Calculated properties

[r2SCAN with HSE06 band edges + a polaron self-interaction correction] ordered AlSb0.125As0.875 in F-43m, strontium-for-aluminum substitution, ordered alloy, 16e Wyckoff site, 4-fold As coordination, average bond length 2.48 Å (remark: may be too deep; this method missed its lab check): transition level above valence band (0/-1) = 0.48 eV, transition level below conduction band (0/-1) = 1.17 eV
[DD-r2SCAN] alpha-alumina, silver interstitial, most stable configuration of each charge state (remark: the same atoms are lower as another defect; not checked against measurements): transition level above valence band (+2/+1) = 2.88 eV, pressure coefficient of the transition level's height above the valence band (+2/+1) = -3 meV/GPa, pressure coefficient of the transition level's depth below the conduction band (+2/+1) = 53 meV/GPa